HSE06 run on PbF2 (Fm-3m), (111) surface, 10.4 Å film finished: ionization potential = 7.73 eV
TPSS run on Ga4AlAs5 (Imm2, No. 44), neutral As vacancy (next to 1 Al and 3 Ga), 30-atom cell, from the pure elements (remark: doubtful: it includes the strain energy of another functional's geometry) finished: formation energy = 3.30 eV
r2SCAN+D4 run on 3R-LaCuO2 (10-10), 6.7 Å film finished: ionization potential = 3.84 eV
PBEsol run on manganese selenite (MnSeO3) (Pnma, No. 62), (100)-oriented surface, 6.0 Å film (remark: not the ground state) finished: ionization potential = 5.16 eV